First-principles data

The Zr_Al-Si_Al complex in w-aluminium nitride (charge 0, spin 1, about C1 symmetry, nucleus: Zr with 5 N at 2.12 to 2.67 Å, part of the defect and with the most spin) was studied in HSE06, where its net spin on the atom (in its Voronoi cell) equals 1.064 electrons, its net s spin on the atom (in its PAW sphere) equals 0.065 electrons, its net p spin on the atom (in its PAW sphere) equals -0.004 electrons, its net d spin on the atom (in its PAW sphere) equals 0.707 electrons and its net f spin on the atom (in its PAW sphere) equals 0.001 electrons.
The reaction MgI* + F* + SiI4(g) → MgI2* + SiFI3(g) at a top Mg atom (originally bonded to 5 F) on MgF2(110) facet (1.58 nm² surface cell) was studied in ωB97M-V//r2SCAN+rVV10 (remark: not checked against measurements; a state may be metastable), where its reaction energy of the ligand's uptake equals 0.61 eV.
Within B3LYP-D4/C-PCM, the intermediate in the aqueous cleavage of the In-As bond of In(OH)2(H2O)-AsH2 (a cluster model of InAs) by water (4 further explicit waters, in pure water, hydrolysis; at this point: with the bond whole and no new group other than water on the metal) is found to have a In-As distance (bond to the leaving group) of 2.813 Å.
An O atom (of a hydroxyl; neighbours In at 2.15 Å (which has 6 O), In at 2.19 Å (5 O), Zn at 2.42 Å (5 O); H at 0.985 Å; 0.98 Å from the defect) at interstitial H (charge +1; as a hydroxyl; nearest metals In at 2.4 Å, In at 2.6 Å, Ga at 2.6 Å, Ga at 2.6 Å and Zn at 2.7 Å) in In-Ga-Zn oxide (amorphous, 3:2:1 metal atomic ratio) (broadening width 1 eV, energies corrected to reproduce the experimental peak in ZnO) was studied in LAK with a full core hole on r2SCAN geometries (remark: not checked against measurements; a learned potential made the glass), where its peak cross-section of the O K-edge absorption (1st of 3 peaks) equals 0.92 Mb, its peak cross-section of the O K-edge absorption (2nd of 3 peaks) equals 1.25 Mb and its peak cross-section of the O K-edge absorption (3rd of 3 peaks) equals 1.15 Mb.
Within ωB97M-V/SMD//B3LYP-D4, acid-assisted Si–H hydrolysis of SiH3-H in water (acid: H3O⁺) (reactants plus 3 explicit H2O, etchant conc. 1 M, direct non-adduct route) (remark: this method missed its lab check; probably too high, as the hydronium must stay beside the bond) is found to have an electronic energy of the reactant complex relative to the separated reactants of -12.8 kJ/mol, an electronic energy of the transition state relative to the separated reactants (Si-O forms, Si-H breaks and 3 H transfers) of 76.0 kJ/mol and an electronic energy of the product complex relative to the separated reactants of -44.5 kJ/mol.
Within r2SCAN, an H atom (of a hydroxyl; nearest O at 0.994 and 3.08 Å; its O has Zn at 1.91 Å (which has 4 O), Zn at 1.94 Å (4 O), Zn at 2.13 Å (5 O)) at interstitial H (charge -1; as a hydroxyl; nearest metals Zn at 2.0 Å, Zn at 2.3 Å, Zn at 2.5 Å, Zn at 2.5 Å and Zn at 2.8 Å) in amorphous indium-zinc oxide (1:5 In:Zn) (remark: such values missed their lab check, which had only other elements; a learned potential made the glass; it may ionize in a larger cell; metals trap two of the electrons, and in HSE06 such forms are almost never as stable as charge +1) is found to have a quadrupole coupling C_Q of ²H of 0.214 MHz and a field-gradient asymmetry η of 0.07.
polar orthorhombic (Pca21) HfO2 with La on 12.5% of the cation sites and compensating vacancies on 3.12% of the O sites (Hf28La4O62 SQS supercell, one configuration, matched to the polar phase's (111) plane at +2% biaxial strain, own lowest-energy orientation) was studied in HSE06 on r2SCAN+rVV10 geometries (remark: not checked against measurements; the best-oriented polar phase is strongly distorted), where its energy relative to the monoclinic film equals -12.5 meV per formula unit.
Within LAK on r2SCAN geometries, a Ga atom (bonded to 4 O at 1.78 to 1.86 Å) in In-Ga-Zn oxide (amorphous, 2:3:1 metal atomic ratio) (pristine structure from quench run 8) (remark: such values missed their lab check; a learned potential made the glass) is found to have a quadrupole coupling C_Q of ⁷¹Ga of 19.4 MHz.
Within r2SCAN+rVV10//rev-vdW-DF2, MoI4 on Si-terminated Mo3Si(110) with 14.8 H atoms per nm² preadsorbed (surface cell area 1.35 nm²) (remark: the same calculation in rev-vdW-DF2 missed its lab check on clean surfaces; the layer rearranges into a higher form than its reference, and a lower one may exist; an adsorbed state may be short-lived; it may split as it lands) is found to have a change in adsorption energy from the clean surface (positive if weaker) of 0.47 eV.
Within RPBE//rev-vdW-DF2, the reaction ScCp3* → ScCp2* + (Cp)* on Al/Sc-terminated Al3Sc(111) precovered with 10.3 Sc per nm² (surface cell area 2.03 nm²) (remark: the program warned about an electronic state; only an estimate, as no saddle converged) is found to have an energy of the transition state relative to the gas-phase reactant of -0.78 eV.
Within HSE06, a Si dangling bond (backed by two Si and one Ge) with added OH near the interface of SiO2 on Si0.5Ge0.5(001) strained to Si (depth in Si0.5Ge0.5 = 0.8 Å, relative to interface 2) (remark: one site in one model; shallow levels aren't counted; a lower structure may be missing; its depth differs with its charge) is found to have a stable charge across the gap of Si0.5Ge0.5 of 0.00 e.
Within r2SCAN molecular dynamics, the recoil ejection of O from the surface of amorphous Si2N2O whose surface holds 1.7 NH2, 3.4 OH and 3.4 NH per square nanometre (single recoil event of 17.06 eV, O knocked outward at 0° to the surface normal, starting 2.79 Å below the highest atom, 2 O-Si bonds to the substrate, 1.18 nm² supercell at 0 K) (remark: a learned potential made the glass) is found to have a greatest force pulling the O back of 10.40 eV/Å, a rise of the O at the greatest force of 1.42 Å, an angle of its flight from the normal (as the O comes clear) of 20 degrees, a kinetic energy of its lateral motion (as the O comes clear) of 0.26 eV, a kinetic energy of the slab (as the O comes clear) of 2.85 eV and a largest displacement in the slab (as the O comes clear) of 1.91 Å.